Simulation summary

monoclinic NiK2Br6 in #12 was studied in r2SCAN+rVV10, where its theoretical band-gap energy equals 1.61 eV.

monoclinic SbO2F in #12 was studied in r2SCAN+rVV10, where its theoretical band-gap energy equals 1.84 eV.

Within r2SCAN0, trigonal LiCaPO4 (lithium calcium phosphate) in #159 is found to have a theoretical band-gap energy of 8.12 eV.

Within HSE, orthorhombic AuRbSe2 in #47 is found to have a theoretical band-gap energy of 0.65 eV.